{"formula": "Cd2HgS2SnTe2", "sg": "Cm, no. 8", "xc": "LDA", "remark": "doubtful: the cell and its end members may not have kept one structure", "CdHgSTe–CdSnSTe mixing energy (Cm endmembers as reference) [meV/atom]": 39.22}